Simulation summary

rhombohedral perovskite lanthanum aluminate, Fe dopant on an Al site (Fe_{Al}), charge-state-specific ground-state geometry / r2SCAN (remark: rough, as the host's stress is far from linear; the spin is unsure; not checked against measurements) / pressure coefficient of the transition level's height above the valence band (+1/0): 41 meV/GPa / pressure coefficient of the transition level's depth below the conduction band (+1/0): -47 meV/GPa